First-principles data

Na₂MnCoAs₂ (P4̄m2, #115), neutral cobalt vacancy, 24-atom simulation cell by PBE (remark: doubtful) -> density of states within about 0.4 eV of the Fermi energy 0.475 states/eV per atom, spin polarization ratio near the Fermi energy 42.07 %, net magnetic moment of the simulation cell (spin only) 8.954 μB, max. atomic spin moment ms 3.074 μB
ZrTiSi4 (Amm2) by PBE -> density of states within about 0.4 eV of the Fermi energy 0.286 states/eV per atom